First-principles data

1. MgZrAu6 (C2/m): HSE06 density of states within about 0.4 eV of the Fermi energy 0.289 states/eV per atom
2. orthorhombic Y3Zn (No. 65): AM05 density of states within about 0.4 eV of the Fermi energy 1.306 states/eV per atom
3. tetragonal Pd5SnP (No. 123), germanium atom occupying a tin lattice site (Ge_Sn), site fraction 1/4: OFR2 density of states within about 0.4 eV of the Fermi energy 0.412 states/eV per atom
4. monoclinic FeCo2AlC (No. 10): HISS (remark: doubtful: the cell isn't fully relaxed) density of states within about 0.4 eV of the Fermi energy 0.111 states/eV per atom, near-EF spin polarization 37.68 %, largest atomic spin magnetic moment 2.673 Bohr magnetons
5. hexagonal Co13Pt3 (No. 187): r2SCAN density of states within about 0.4 eV of the Fermi energy 0.822 states/eV per atom, near-EF spin polarization -69.03 %, largest atomic spin magnetic moment 2.060 Bohr magnetons
6. β-molybdenum diboride, iron atom occupying a molybdenum lattice site (Fe_Mo), site fraction 1/8: r2SCAN density of states within about 0.4 eV of the Fermi energy 0.334 states/eV per atom
7. Ba2Au3InGa4 (P-4m2), neutral Ga-on-Au antisite (5-fold site), 30-atom cell: r²SCAN+SOC density of states within about 0.4 eV of the Fermi energy 0.441 states/eV per atom
8. tetragonal Pd6AuAg (No. 123), neutral antisite palladium on the silver sublattice (Pd_Ag), 32 atoms per supercell: r²SCAN+SOC density of states within about 0.4 eV of the Fermi energy 1.273 states/eV per atom